crystal & space group & system & theory & remark & result \\
\hline
Ag3TaPo4 & No. 215 & - & r2SCAN+rVV10 & - & average volume per atom 34 Å³/atom \\
PtRbCs3Te & No. 31 & - & r2SCAN+rVV10 & - & ΔHf -0.7 eV/atom \\
CoIrSi2 & P21/m & - & r2SCAN meta-GGA & - & ρ 10.01 g/cc; E_hull (compound itself excluded from the hull) 50 meV atom⁻¹; atomization energy per atom 5.85 eV/atom; electronic DOS g(EF) 0.27 per eV per atom \\
CuY3O6 & No. 2 & - & r2SCAN meta-GGA & - & net magnetic moment μ 0.0 μB per atom \\
GaAuMo4N2 & No. 10 & - & r2SCAN meta-GGA & - & calculated band gap 0.0 eV \\
MgCaTe2 & No. 166 & - & DD-r2SCANH with spin-orbit coupling & - & DD-r²SCANH Eg(min. direct) − Eg(fundamental) 0.96 eV \\
Zr3Te2 & I4/mmm & - & rev-vdW-DF2 & - & average volume per atom 25 Å³/atom \\
Ir2Si & No. 10 & (20-1) surface plane & r2SCAN meta-GGA & - & surface formation energy 1.8 J/m^2 \\
Ti8P9 & P63/mmc & (10-12) surface & r2SCAN meta-GGA & - & surface formation energy 1.4 J/m^2 \\
GaAg4Pt4 & No. 12 & - & revTPSS & - & ρ 14.57 g/cc; electronic DOS g(EF) 0.36 per eV per atom \\
K3SbO4 & P-1 & (01-1) surface & r2SCAN+rVV10 & - & surface formation energy 0.5 J/m^2 \\
Cu2SrO2 & No. 141 & (100) surface plane, different surface termination & r2SCAN meta-GGA & may be polar & surface formation energy 1.0 J/m^2 \\
CaYPd6B & R-3m & - & r2SCAN meta-GGA & - & ΔHf -0.8 eV/atom \\
LuCaSi2 & No. 59 & species: Si & r2SCAN meta-GGA & - & −ΔE_rxn with Si(s) 0.08 eV per Si atom; relative mass increase Δm/m0 for the first Si uptake step 3.5 % \\
MgTe (magnesium telluride) & No. 225 & - & r2SCAN meta-GGA & - & K0 50 GPa \\
Mg34PbB70 & P6/m & - & a learned potential, on a structure that the potential relaxed and DFT didn't & - & MLIP-relaxed volume (no DFT relaxation) 9.57 Å³/atom; MLIP formation energy (MLIP-relaxed structure, no DFT relaxation) -0.131 eV/atom; MLIP energy above competing phases (MLIP-relaxed structure, no DFT relaxation) 34 meV atom⁻¹ \\
NaTbMgZr2B5 & P-3m1 & - & r2SCAN+rVV10 & - & average surface energy of the equilibrium crystal shape 0.87 J/m^2; dominant facet family's share of the equilibrium crystal shape (ECS) area 69 %; ECS flatness 4.45; equilibrium crystal shape (ECS) elongation 1; formation energy of a 5-nanometer particle -0.577 eV/atom \\
ZnPd2Ti & No. 225 & (211) surface plane & r2SCAN meta-GGA & - & workfunction 4.1 eV \\
HfTiO4 & P2/c & - & DD-r2SCANH with spin-orbit coupling & - & DD-r²SCANH Eg(min. direct) − Eg(fundamental) 0.04 eV \\
PaPt8 & I4/mmm & - & r2SCAN meta-GGA & - & average volume per atom 16 Å³/atom \\
Lu2LaO3N & No. 62 & - & r2SCAN meta-GGA & - & ρ 9.57 g/cc; atomization energy per atom 6.91 eV/atom \\
InGdTeO6 & No. 150 & - & BEEF-vdW & - & calculated smallest direct gap 2.44 eV \\
K3Fe2Co10As36 & P1 & - & r2SCAN meta-GGA & - & ρ 6.83 g/cc; E_hull (compound itself excluded from the hull) 23 meV atom⁻¹; atomization energy per atom 3.48 eV/atom; electronic DOS g(EF) 0.21 per eV per atom \\
MoGaAl & Cmcm & - & HSE06 hybrid DFT & - & ρ 7.15 g/cc; E_hull (compound itself excluded from the hull) 12 meV atom⁻¹ \\
AlRhSb & No. 216 & - & DFT (PBEsol) & - & net magnetic moment μ 0.0 μB per atom \\
PdPt2Sn3S3 & Pca21 & - & r2SCAN+rVV10 & - & calculated band gap 0.6 eV \\
RuBa4O5 & No. 71 & - & r2SCAN meta-GGA & - & maximum local magnetic moment 1.01 μ_B; magnetisation μ0M 0.00 T; energy of the lowest non-ferromagnetic order relative to the ferromagnetic state -55.6 meV per magnetic atom \\
BiTe3 & No. 63 & (010) surface plane & r2SCAN+D4 & - & surface formation energy 0.2 J/m^2 \\
Ti10Ga3PbSnC6 & P3m1 & - & DFT (PBEsol) & - & rigidity modulus 105 GPa; Young's modulus (Y) 252 GPa \\
NaC6Sb3 & P-3m1 & - & r2SCAN meta-GGA & - & ΔHf 0.0 eV/atom \\
diopside (calcium magnesium metasilicate) & No. 15 & - & r2SCAN meta-GGA & - & calculated smallest direct gap 5.96 eV \\
Cu23Yb6 & No. 225 & - & r2SCAN meta-GGA & - & net magnetic moment μ 0.0 μB per atom \\